Computed values

- Cs2IrOCl5 in Cmcm: r2SCAN+rVV10 mean Bader charge (Cs) 0.88 e, mean Bader charge (Ir) 1.51 e, mean Bader charge (O) -0.57 e, mean Bader charge (Cl) -0.54 e
- CaGd2Cu2Al7 in R-3m: DFT-r2SCAN mean Bader charge (Ca) 1.36 e, mean Bader charge (Gd) 1.17 e, mean Bader charge (Cu) -1.74 e, mean Bader charge (Al) -0.03 e
- KTmMnTe3 in Cmcm: r2SCAN+rVV10 mean Bader charge (K) 0.82 e, mean Bader charge (Tm) 1.79 e, mean Bader charge (Mn) 0.87 e, mean Bader charge (Te) -1.16 e
- Mg2Ir2Si in C2/c: DFT-r2SCAN mean Bader charge (Mg) 1.61 e, mean Bader charge (Ir) -2.34 e, mean Bader charge (Si) 1.45 e
- Rh2SnSb in Pmc21: DFT-r2SCAN mean Bader charge (Rh) -0.58 e, mean Bader charge (Sn) 0.71 e, mean Bader charge (Sb) 0.44 e
- La5Au4In in P4/mmm: DFT-r2SCAN mean Bader charge (La) 1.43 e, mean Bader charge (Au) -1.49 e, mean Bader charge (In) -1.18 e
- Tl2SiS3 in P-1: r2SCAN+rVV10 mean Bader charge (Tl) 0.63 e, mean Bader charge (Si) 2.68 e, mean Bader charge (S) -1.31 e
- CuAu3Ga2 in Pmmn: DFT-r2SCAN mean Bader charge (Cu) 0.26 e, mean Bader charge (Au) -0.53 e, mean Bader charge (Ga) 0.67 e
- Sr2CaPd9 in R-3m: DFT-r2SCAN mean Bader charge (Sr) 1.33 e, mean Bader charge (Ca) 1.47 e, mean Bader charge (Pd) -0.46 e
- ScZrRu in C2/m: DFT-r2SCAN mean Bader charge (Sc) 1.35 e, mean Bader charge (Zr) 0.92 e, mean Bader charge (Ru) -2.27 e
- LaRhPdSnSb in P4/nmm: DFT-r2SCAN mean Bader charge (La) 1.59 e, mean Bader charge (Rh) -0.67 e, mean Bader charge (Pd) -1.01 e, mean Bader charge (Sn) 0.17 e, mean Bader charge (Sb) -0.08 e
- V2Ni6Rh in C2/m: DFT-r2SCAN mean Bader charge (V) 1.17 e, mean Bader charge (Ni) -0.28 e, mean Bader charge (Rh) -0.69 e
- LaAu2Ga3 in C2/m: DFT-r2SCAN mean Bader charge (La) 1.56 e, mean Bader charge (Au) -1.13 e, mean Bader charge (Ga) 0.23 e
- KBaAg2Te4 in I4mm: r2SCAN+rVV10 mean Bader charge (K) 0.79 e, mean Bader charge (Ag) 0.11 e, mean Bader charge (Ba) 1.34 e, mean Bader charge (Te) -0.59 e
- SrPd4P2 in P42/mnm: DFT-r2SCAN mean Bader charge (Sr) 1.40 e, mean Bader charge (Pd) -0.16 e, mean Bader charge (P) -0.39 e
- ScRhGaAl4 in P4/mmm: DFT-r2SCAN mean Bader charge (Sc) 1.35 e, mean Bader charge (Rh) -4.60 e, mean Bader charge (Ga) -1.31 e, mean Bader charge (Al) 1.14 e
- Ti3Pt2Ga2 in C2/m: DFT-r2SCAN mean Bader charge (Ti) 1.33 e, mean Bader charge (Pt) -1.64 e, mean Bader charge (Ga) -0.35 e
- MgHgTe2 in Pmn21: r2SCAN+rVV10 mean Bader charge (Mg) 1.60 e, mean Bader charge (Hg) 0.19 e, mean Bader charge (Te) -0.89 e
- LaNiAlN in P4/nmm: DFT-r2SCAN mean Bader charge (La) 1.74 e, mean Bader charge (Ni) -1.50 e, mean Bader charge (Al) 1.80 e, mean Bader charge (N) -2.04 e
- C8H16CuN4O2 in P-1: r2SCAN+rVV10 mean Bader charge (N) -1.28 e, mean Bader charge (H) 0.05 e, mean Bader charge (Cu) 1.10 e, mean Bader charge (C) 0.72 e, mean Bader charge (O) -1.27 e
- ZrCoPdZn in F-43m: DFT-r2SCAN mean Bader charge (Zr) 1.60 e, mean Bader charge (Co) -0.48 e, mean Bader charge (Pd) -1.16 e, mean Bader charge (Zn) 0.04 e
- AgAsS2O8 in R-3: DFT-r2SCAN mean Bader charge (Ag) 0.81 e, mean Bader charge (As) 1.94 e, mean Bader charge (S) 4.04 e, mean Bader charge (O) -1.35 e
- C22H20Br2N4O6S2 in P-1: r2SCAN+rVV10 mean Bader charge (C) 0.05 e, mean Bader charge (H) 0.19 e, mean Bader charge (O) -1.15 e, mean Bader charge (N) -1.12 e, mean Bader charge (S) 3.27 e, mean Bader charge (Br) -0.04 e
- CsK2MnCl8 in P2/m: r2SCAN+U+rVV10 mean Bader charge (Cs) 0.89 e, mean Bader charge (K) 0.86 e, mean Bader charge (Mn) 1.67 e, mean Bader charge (Cl) -0.53 e